Computed values

Ge on Si's site next to Te on Si's site in diamond cubic Si (Fd-3m) (charge +2, atom: Te with 3 Si at 2.61 to 2.62 Å and 1 Ge at 2.69 Å, part of the defect) was studied in HSE06 ΔSCF on r2SCAN geometries (remark: such values missed their lab check, which had only other elements; one k-point can split like atoms by about 0.3 eV), where its core-level Te 3d binding-energy shift (relative to Te on Si's site at charge +2) equals -0.09 eV.

Within ωB97M-V//r2SCAN+rVV10, amorphous InGaZnO4 bearing 6.9 OH per nm², with adsorbed CO2 (coverage 0.86 per nm², reacted: CHO3 (with OH from the surface, on In and Zn)) (remark: not checked against measurements; one small patch, and a learned potential made the glass; the surface is metastable, as it has a lower form; other products may be lower) is found to have a reactive adsorption energy from the gas (negative if exothermic) of -1.03 eV.

the loss of one H atom from adsorbed RuH(PF2)2(PF3)2 to the Ru(0001) surface, leaving Ru(PF2)2(PF3)2* and H* was studied in harmonic transition-state theory on r2SCAN+rVV10//rev-vdW-DF2 (remark: the same calculation in rev-vdW-DF2 missed its lab check on barriers; a bond is so stretched that an adsorbate may be little more than its pieces), where its log10 of the forward rate constant in s⁻¹ (200 °C) equals 12.9, its log10 of the forward rate constant in s⁻¹ (300 °C) equals 12.9 and its log10 of the forward rate constant in s⁻¹ (400 °C) equals 12.9.

the gas-phase reaction Sc(OiPr)3 → ScH(OiPr)2 + Me2CO was studied in ωB97M(2)//PBE0-D3(BJ) (remark: not checked against measurements), where its reaction enthalpy at 298 K equals 230.7 kJ/mol.

the gas-phase reaction Si5H12 → Si(SiH3)3 + SiH3 was studied in a collision-limit estimate on ωB97M(2)//PBE0-D3(BJ) (remark: not checked against measurements), where its log10 of an upper bound on the high-pressure rate constant in s⁻¹ (200 °C) equals -14.9, its log10 of an upper bound on the high-pressure rate constant in s⁻¹ (300 °C) equals -9.0 and its log10 of an upper bound on the high-pressure rate constant in s⁻¹ (400 °C) equals -4.8.

scission of surface-bound CCHCHCCCH2CH2CO into surface-bound CH2CH2CCCHCHC and CO on Ir(211) was studied in RPBE//rev-vdW-DF2, where its activation barrier from the adsorbed reactant equals 0.56 eV.

the coincidence interface of Al(111) with Ti(0001) (13:12 lattice match, 16.1° rotation, strains of 0.2% and 0.2% in Ti) was studied in RPBE (remark: the same calculation in r2SCAN missed its lab check; an idealized interface; a lower structure may exist; the misfit has moved into the conductor), where its work of adhesion equals 2.78 J/m².

the gas-phase dissociative electron attachment e⁻ + InCl2(OEt) → InCl2⁻ + OEt was studied in r2SCAN-D4//ωB97X-D3(BJ) (remark: not checked against measurements; a structure keeps a stray imaginary mode), where its thermochemical threshold energy at 0 K equals -0.54 eV.

Within HSE06, Cu in an interstitial position in 4H-CSi (No. 186) (most stable geometry for each charge state) (remark: not checked against measurements) is found to have a lowest principal value of the elastic dipole (positive if it expands the crystal) (charge +1, Fermi level at the valence band top) of 11.8 eV, a middle principal value of the elastic dipole (positive if it expands the crystal) (charge +1, Fermi level at the valence band top) of 16.2 eV and a highest principal value of the elastic dipole (positive if it expands the crystal) (charge +1, Fermi level at the valence band top) of 16.2 eV.

Within ωB97M-V//ωB97X-D3(BJ), removal of one neutral NH2 fragment from the free WF3(NH2)⁻ ion to leave WF3⁻ (remark: not checked against measurements) is found to have a dissociation energy at 0 K of 3.99 eV.

the reaction SiFI3* → SiFI2* + I* on Si-terminated CoSi2(111) was studied in harmonic transition-state theory on rev-vdW-DF2 (remark: this method missed its lab check on barriers), where its log10 of the forward rate constant in s⁻¹ (200 °C) equals 7.3, its log10 of the forward rate constant in s⁻¹ (300 °C) equals 8.3, its log10 of the forward rate constant in s⁻¹ (400 °C) equals 9.0, its log10 of the backward rate constant in s⁻¹ (300 °C, per site at unit coverages) equals -3.9 and its log10 of the reaction probability per collision from the gas (300 °C) equals -3.7.

Within LAK on r2SCAN geometries, InP:Be (F-43m, N_Be = 7.3×10²⁰ cm⁻³, 3.7% of In sites) (periodically arranged neutral impurities, cell dimensions from r2SCAN+rVV10 for the undoped crystal, no spin-orbit interaction) (remark: not checked against measurements) is found to have a number of free holes per dopant of 1.